We ran PET-OMAD-S (machine-learned potential) on MgTa₂C (R3̄m, no. 166) and found that its atomic volume is 15.4 Å³ per atom. When MgZn₃S₂Te₂ (C2, no. 5) (+1.6% [100] uniaxial strain) is calculated with HSE, the atomic volume is 25.1 Å³ per atom.